the Gd2W4O15(010) surface [No. 14] (top layer a half-occupied layer of O, then O, O, W, O, a half-occupied layer of O and W, from the bulk band edges) was studied in r²SCAN, where its ionization potential equals 9.2 eV.